compound; symmetry; functional; remark; result
Co1 Cu2 Ni2; I4/mmm; EAM (force field); -; "elastic constant C44 105.5 GPa; Poisson's ratio (Hill average) 0.297; longitudinal speed of sound in a polycrystal 5.304 km/s; transverse speed of sound in a polycrystal 2.851 km/s; elastic Debye temperature 422.5 K"
Cd1 Pt2 Sn1; P-6m2; PET-OMAD-S (machine-learned potential); -; "elastic constant C44 53.66 GPa; Poisson's ratio (Hill average) 0.398"
Al1 Ga1 O3; R3c; GGA-PBEsol; -; "elastic constant C44 109.2 GPa; Poisson's ratio (Hill average) 0.273; longitudinal speed of sound in a polycrystal 8.631 km/s; transverse speed of sound in a polycrystal 4.824 km/s; elastic Debye temperature 765.8 K"
In2GaAlSb4; P-42m; GGA-PBE; doubtful; "elastic constant C44 28.18 GPa; Poisson's ratio (Hill average) 0.302; Vickers hardness (empirical estimate) 2.865 GPa"
AgHf2N3; R-3m; PET-OMAD-S (machine-learned potential); -; "elastic constant C44 56.01 GPa; Poisson's ratio (Hill average) 0.312"
Co1 Ni1 Pd1; P3m1; MACE-MPA-0 (machine-learned potential); -; "elastic constant C44 82.42 GPa; Poisson's ratio (Hill average) 0.299; longitudinal speed of sound in a polycrystal 5.581 km/s; transverse speed of sound in a polycrystal 2.990 km/s; elastic Debye temperature 426.5 K"
Ni1 Si4 Ti1; R-3m; PET-OMat-S (machine-learned potential); -; elastic constant C44 88.76 GPa
Ga1 Mn1 Sn1; P4/nmm; MACE-MPA-0 (machine-learned potential); -; elastic constant C44 39.75 GPa